{"formula": "Cs2KCr3Te6", "sg": "C2/m", "xc": "WC", "largest on-site spin moment [μB]": 2.945}